Simulation summary

HSE06 (partly with r2SCAN force constants) + T-matrix gives a hydrogen dopant on a carbon site in zinc-blende CSi (neutral, off-center H, 1 unpaired electron) (remark: not checked against measurements; leaves out scattering by the defect's spin or reorientation; from a small supercell, whose images affect the defect strongly) a lowest resonant phonon-scattering frequency (sharp or broad, from the scattering phase shifts) of 4.3 THz.